First-principles data

When LiAlO₂ [Cm] is calculated with RPA@r²SCAN, the energy relative to the ordered I4̄2d structure is 112.1 meV/atom.